Computed values

1. Pt3Ir3Ti2 in Pmmm: r2SCAN meta-GGA lightness (L*) 84, CIELAB a* 0.00, CIELAB b* (+ yellow, − blue) -1, metric chroma C*ab 1
2. Ru3HfB in Pm-3m: r2SCAN meta-GGA lightness (L*) 72, CIELAB a* 2, CIELAB b* (+ yellow, − blue) -8, metric chroma C*ab 8
3. AlSc4C2Sb in P-6m2: r2SCAN meta-GGA lightness (L*) 76, CIELAB a* 0.00, CIELAB b* (+ yellow, − blue) 10, metric chroma C*ab 10
4. IrV2C in R-3m: r2SCAN meta-GGA lightness (L*) 83, CIELAB a* 0.00, CIELAB b* (+ yellow, − blue) -1, metric chroma C*ab 1